Simulation summary

| Compound | Symmetry | Functional | Average volume per atom [Å^3/atom] |
|---|---|---|---|
| cubic Sc2ZnAl | Fm-3m, #225 | r2SCAN | 18.9 |
| Ti2CrIr2AgAl2 | P-4m2 | r2SCAN | 14.5 |
| C9H14ClNO4S2 | P-1 | r2SCAN+rVV10 | 9.6 |
| C10H20F2N2O2Si2 | P21/c | r2SCAN+rVV10 | 9.0 |